Computed values

clean (0001) surface of ruthenium, band of the scissor of NH2 bonded to two Ru (one mode per cell) at the reacting site before the step NH2* → NH* + H* (earlier: NH2 is adsorbed alone), simulation cell of 1.0 nm²; PBEsol (remark: such values missed their lab check in r2SCAN+rVV10); ω$_{harm}$ 1472 1/cm
SiC (P63mc), wurtzite structure, in tension along [2-1-10], other stresses relaxed; r2SCAN (remark: not checked against measurements); engineering strain corresponding to the ideal tensile strength 27.5 %
a-HfO$_2$ with F coverage of 6.7 nm⁻², Si atom (bonded to 4 Cl) of intact adsorbed SiCl4, adsorbed at an areal density of 0.84/nm²; PBEsol ΔSCF on r2SCAN+rVV10 geometries (remark: not checked against measurements; one small patch, and a learned potential made the glass; the surface is metastable, as it has a lower form; at best metastable, as a reacted form is lower); XPS chemical shift of Si 2p3/2 vs. Si bonded to 4 Cl in SiCl$_4$(g) -0.23 eV
niobium interstitial in hydrogenated silicon nitride glass (SiN:H), 20 at.% hydrogen, q = +4, ensemble mean over amorphous models, lowest-energy site in each; r2SCAN (remark: the glass is a bond-switching model; the guest binds to a flaw of the glass in some cells); Bader partial charge of niobium 2.15 e; total magnetic moment 1 μB
regular Si-Si bond with an added F atom near the SiO$_2$/Si$_{0.75}$Ge$_{0.25}$(001) interface, Si$_{0.75}$Ge$_{0.25}$ strained to Si, 1.6 Å from interface 1 on the Si$_{0.75}$Ge$_{0.25}$ side; HSE06 (remark: one site in one model; its depth differs with its charge; not checked against measurements); binding energy (positive if bound) relative to interstitial F 8.4 Å into the Si$_{0.75}$Ge$_{0.25}$, Fermi level at the CBM of Si$_{0.75}$Ge$_{0.25}$ 1.12 eV
α-cristobalite SiO$_2$(101) surface with 4.9 single silanol groups/nm², reaction O-InMe2* + H2Se → O-InMe(SeH)* + CH4 (co-reactant's ligand exchange; following O-H* + InMe3 → O-InMe2* + CH4; the grafted In is bonded to one O and one OH of the surface), simulation cell of area 1.63 nm²; transition-state theory on r2SCAN+rVV10 (remark: this method missed its lab check on barriers); log_10 r for barrier crossing from the gas phase (r in s⁻¹ per unoccupied site, p = 1 Torr, T = 100 °C) -1.7; log_10 r for barrier crossing from the gas phase (r in s⁻¹ per unoccupied site, p = 1 Torr, T = 200 °C) -1.0; log_10 r for barrier crossing from the gas phase (r in s⁻¹ per unoccupied site, p = 1 Torr, T = 300 °C) -0.5; log_10 r for barrier crossing from the gas phase (r in s⁻¹ per unoccupied site, p = 1 Torr, T = 400 °C) -0.1; log_10 k(100 °C) for barrier crossing by the adsorbed reactant (k in s⁻¹) 2.6; log_10 k(200 °C) for barrier crossing by the adsorbed reactant (k in s⁻¹) 4.3
aqueous Ge-Si scission with OH⁻ as the etching species (Ge(OH)F$_2$-SiH$_3$ cluster for SiGe), 3 added explicit waters, c(etchant) = 1 mol/L, along the associative path; ωB97M-V/SMD//B3LYP-D4 (remark: this method missed its lab check; ωB97M-V's barriers for Ge and SiGe are far above those from measured etch rates); largest free energy barrier at 25 °C measured from the reactants or any preceding minimum 151.4 kJ mol⁻¹; log10 of the per-bond transition state theory rate in s⁻¹ at 25 °C in 1 M etchant -13.7; log_10 of the per-bond second-order Eyring rate constant (M⁻¹ s⁻¹) at 25 °C in the dilute limit -4.1
amorphous InGaZnO4 with 6.9 OH per nm², Ga atom (in CH3Ga; bonded to C, and to 3 O of the surface) of the adsorbed product of the step O-H* + O-GaMe2* → (O)2GaMe* + CH4 (earlier: GaMe3 binds at O-H and loses Me as CH4), coverage 0.86 per nm²; r2SCAN ΔSCF on r2SCAN+rVV10 geometries (remark: not checked against measurements; one small patch, and a learned potential made the glass; the surface is metastable, as it has a lower form; the product may have lower forms); Ga 2p3/2 CLS (ref. Ga bound to 3 C in GaMe3 gas) -0.93 eV; initial-state effect on the Ga 2p3/2 CLBE shift, referenced to Ga bonded to 3 C in GaMe3 vapor -0.06 eV
monoclinic As$_2$Se$_3$ (#14), substitutional Au on the As site (Au$_\text{As}$), 4e site, 3-fold Se coordination, ⟨d⟩ = 2.43 Å; r2SCAN+rVV10 with HSE06 band edges (remark: a lower state may be missing); 0–0 transition energy for electron capture starting from charge state 0 1.16 eV; reorganisation energy λ for electron capture by a centre of charge 0 0.24 eV; ⟨ħω⟩ (e⁻ capture, initial q = 0) 16 meV; lower bound on the HR factor for electron capture at charge 0 15.4; classical barrier for nonradiative electron capture in the 0 charge state 0.85 eV; emission FWHM at room temperature for electron capture in charge state 0 0.27 eV
wurtzite-phase AlN (0001) layer between two grounded Ru (0001) contacts, 8 cation planes thick, hcp Ru strained to fit the film, abrupt single-domain model, with 1/3 N added for each outermost cation at its top interface, polarized away from the top interface, at the interface that the polarization points away from; r2SCAN+rVV10 (remark: not checked against measurements); areal density of N-N bonds 4.0 per nm²; shortest length of N-N bonds 1.41 Å; mean length of N-N bonds 1.41 Å
zinc selenide (ZnSe), Cl–Li complex (Cl$_\text{Se}$–Li$_\text{Zn}$), charge 0, C3v symmetry, local vibrational mode: the 2nd highest of 2; r2SCAN; proportion of the vibrational mode's kinetic energy localised on the lithium of the defect 0.90; mode KE fraction on one Cl (2.45 Å from defect Li) 0.03; angular deviation from ⟨111⟩ of the motion of the lithium atom in the defect 0 °
monoclinic ZrO$_2$, interstitial O (O$_\text{i}$), total spin moment of 0 μB in the +2 charge state and 1 μB in the +1 charge state; HSE06 (remark: one charge is never the lowest (negative U)); generalised configuration coordinate offset ΔQ between the +2 and +1 charge states 4.28 amu^½ Å; maximum atomic displacement between charge states +2 and +1 0.56 Å
AlEt3 adsorbed on bare hexagonal La2O3(0001), coverage 0.83 per nm², intact; RPBE-D3//r2SCAN+rVV10 (remark: not checked against measurements; counts from the monomer, though the vapour can be largely dimers); ΔE$_{ads}$ (negative means binding) -1.99 eV
In-Ga-O in the amorphous phase (In:Ga at. ratio 1:2), Ga atom (neighbours O at 1.83, 1.83 and 1.84 Å; H at 1.68 Å; nearest metal Ga at 3.00 Å; 1.68 Å from the defect) at an O vacancy holding two H (charge +2; as one H on metal and a hydroxyl; the missing O was bonded to 3 Ga; nearest metals Ga at 2.0 Å, Ga at 2.1 Å, Ga at 2.3 Å, Ga at 2.8 Å and Ga at 3.1 Å); HSE06 on r2SCAN geometries (remark: such values missed their lab check; a learned potential made the glass); NQCC C_Q for Ga-71 -13.2 MHz; EFG tensor asymmetry 0.78
Co (#194), migration of the C interstitial, ferromagnetic state; RPBE (remark: this method missed its lab check on diffusivities); energy barrier to diffusion parallel to the (001) plane uncorrected for zero-point vibrations 1.28 eV; ZPE-corrected diffusion barrier in the (001) plane 1.24 eV
CH$_3$CH(CH$_3$)CH$_3$(ads) → CH$_3$CH(CH$_2$)CH$_3$(ads) + H(ads) on RuAl(110) with mixed Al/Ru termination; RPBE//rev-vdW-DF2 (remark: the reactant is unbound in this method, so this means little); E$_{TS}$ − E$_{IS}$, with the adsorbed reactant as initial state 0.85 eV
β-Si$_3$N$_4$(0001) with 6.0 NH$_2$/nm² and 6.0 NH/nm², band of the antisymmetric Si-N stretch of NH bonded to two Si (one mode per cell) at the reacting site after the step Ru(dmbd)(CO)3 → Ru(dmbd)(CO)2* + CO (dmbd = 2,3-dimethylbutadiene), simulation cell of 1.5 nm²; r2SCAN+rVV10 (remark: the product may have lower forms); average bond length for the stretching mode 1.710 Å; Cartesian interatomic force constant along the bond 20.4 eV/Å²; band composition (share of the assigned motion) 46 %
H/Si(100)-(2×1) with one H at each end of every dimer, reaction Si-H* + BEt3 → Si-BEt2* + C2H6 (ligand exchange on a hydrogen-ended surface), simulation cell of area 1.18 nm²; transition-state theory on rev-vdW-DF2//r2SCAN+rVV10 (remark: not checked against measurements); log_10 k(100 °C) for barrier crossing by the adsorbed reactant (k in s⁻¹) 0.4; log_10 k(200 °C) for barrier crossing by the adsorbed reactant (k in s⁻¹) 2.9; log_10 k(300 °C) for barrier crossing by the adsorbed reactant (k in s⁻¹) 4.5; log_10 k(400 °C) for barrier crossing by the adsorbed reactant (k in s⁻¹) 5.7
t-ZrO$_2$:Pr (P42/nmc) with 12.5% Pr on the cation sublattice and 3.12% charge-compensating V_O on the O sublattice, fully relaxed Zr$_{28}$Pr$_4$O$_{62}$ supercell, one special quasi-random structure; r2SCAN+rVV10 (remark: not checked against measurements); ⟨ε$_∞$⟩ 5.00
perovskite BaTiO3 with 1 La for Ba and 1 Al for Ti in 8 formula units, one quasi-random cell, stress-free, space group R3m, pseudocubic axes a ≤ b ≤ c; r2SCAN+rVV10 (remark: not checked against measurements; the cell is polar, so this may be a frozen ferroelectric's response; includes local shifts around the defects); P$_{ionic}$ from formal oxidation states 14.2 μC/cm²
the reaction Co(acac)3* → Co(CH3C(O)CHC(CH2)O)(acac)2* + H* on Co/Si-terminated CoSi(100) precovered with 1.3 acac per nm², 1.56 nm² cell, acac: acetylacetonate; rev-vdW-DF2 (remark: this method missed its lab check on clean surfaces' barriers; any barrier to entering the layer is left out); E$_{TS}$ relative to the gas-phase reactant -0.10 eV
In-Zn-O in the amorphous phase (In:Zn at. ratio 1:3), O atom (bonded to 1 In and 3 Zn; 3.94 Å from the defect) at an O vacancy (charge 0; the missing O was bonded to 2 In and 1 Zn; nearest metals Zn at 1.2 Å, In at 1.9 Å, In at 2.1 Å, Zn at 3.2 Å and Zn at 3.4 Å); LAK on r2SCAN geometries (remark: such values missed their lab check; a learned potential made the glass; the sign means little, as η is near 1); nuclear quadrupole coupling constant C_Q of ¹⁷O -2.74 MHz
In-Ga-O in the amorphous phase (In:Ga at. ratio 3:1), O atom (bonded to 3 In and 1 Ga at 1.98 to 2.37 Å), quenched, defect-free, sample ID 6; r2SCAN with semicore states (remark: such values missed their lab check; a learned potential made the glass; the sign means little, as η is near 1); nuclear quadrupole coupling constant C_Q of ¹⁷O -2.33 MHz
diamond (C), Cr substitutional (Cr$_\text{C}$), total spin moment of 2 μB in the 0 charge state and 1 μB in the -1 charge state; HSE06 (remark: such values missed their lab check); relaxation energy in charge state 0, from the equilibrium geometry of charge state -1 0.03 eV; Huang–Rhys factor on the q = 0 potential energy surface, starting from the q = -1 structure 0.32; effective phonon frequency ħΩ for charge state 0 in the 0/-1 configuration coordinate diagram 88 meV; relaxation energy in charge state -1, from the equilibrium geometry of charge state 0 0.03 eV; Huang–Rhys factor on the q = -1 potential energy surface, starting from the q = 0 structure 0.32; effective phonon frequency ħΩ for charge state -1 in the 0/-1 configuration coordinate diagram 88 meV